{"compound": "Ti₂Ni₃Al intermetallic", "space_group": "Cmmm", "method": "r2SCAN meta-GGA", "interband contribution to ε2 at 3 eV": 23, "interband contribution to ε2 at 5 eV": 8.9}
{"compound": "Hf₆SiBi₂", "space_group": "P-62m", "method": "r2SCAN meta-GGA", "interband contribution to ε2 at 0.5 eV": 27, "interband contribution to ε2 at 0.75 eV": 35, "interband contribution to ε2 at 1 eV": 30, "interband contribution to ε2 at 1.25 eV": 28, "interband contribution to ε2 at 1.5 eV": 30, "interband contribution to ε2 at 2 eV": 30}
{"compound": "Ca₃Zn₄Al₇ intermetallic", "space_group": "C2/m", "method": "r2SCAN meta-GGA", "interband contribution to ε2 at 3 eV": 16, "interband contribution to ε2 at 5 eV": 4.5}
{"compound": "ScHf₃Ti₂ intermetallic", "space_group": "P-62m", "method": "r2SCAN meta-GGA", "interband contribution to ε2 at 0.5 eV": 45, "interband contribution to ε2 at 0.75 eV": 47, "interband contribution to ε2 at 1 eV": 42, "interband contribution to ε2 at 1.25 eV": 34, "interband contribution to ε2 at 1.5 eV": 26, "interband contribution to ε2 at 2 eV": 23}